Pca21-phase ZrO₂ with germanium on 6.25% of its cation sites and charge-uncompensated vacancies on 1.56% of its O sites, stress-free, one quasi-random Zr30Ge2O63 cell by hybrid DFT (HSE06) (remark: not checked against measurements) -> mean static relative permittivity at constant strain 25.6, average high-frequency dielectric constant ε∞ 4.68, clamped static relative permittivity along a (long axis) 21.6, static dielectric constant along b at fixed strain 26.9, static dielectric constant along the polar c axis at fixed strain 28.4
tetragonal (P42/nmc) Hf0.5Zr0.5O2 with Eu on 18.8% of the cation sites and compensating vacancies on 4.69% of the O sites, stress-free, one quasi-random Hf13Zr13Eu6O61 cell by hybrid DFT (HSE06) (remark: the same calculation in r2SCAN+rVV10 missed its lab check; the tetragonal cell is distorted, and is tetragonal only on average; nearer to cubic than to tetragonal) -> mean static relative permittivity at constant strain 30.0, lowest eigenvalue of the clamped static dielectric tensor 26.8, intermediate principal static dielectric constant (strain-clamped) 30.1, largest principal static εr at constant strain 33.0
ZrO₂ (Pca2₁) doped with Ti at 6.25% of the cation sublattice, (001) film at +2% biaxial strain, one quasi-random Zr30Ti2O64 cell by r²SCAN+rVV10 (remark: not checked against measurements) -> mean static relative permittivity at constant strain 29.6, static dielectric constant perpendicular to the film plane at constant strain 31.8, average high-frequency dielectric constant ε∞ 5.12, clamped static relative permittivity along a (long axis) 22.7, static dielectric constant along b at fixed strain 34.2, static dielectric constant along the polar c axis at fixed strain 31.8
tetragonal ZrO₂ in P42/nmc with Y at 3.12% and Sc at 3.12% of the cation sites and O vacancies at 1.56% of the O sites for charge neutrality, stress-free, one quasi-random Zr30YScO63 cell by hybrid DFT (HSE06) (remark: the same calculation in r2SCAN+rVV10 missed its lab check) -> mean static relative permittivity at constant strain 47.8, lowest eigenvalue of the clamped static dielectric tensor 19.7, intermediate principal static dielectric constant (strain-clamped) 58.7, largest principal static εr at constant strain 65.0